First-principles data

RS-DDH run on C34H16 (space group P21/c), -0.75% biaxial strain in the (001) plane finished: calculated direct band gap = 2.742 eV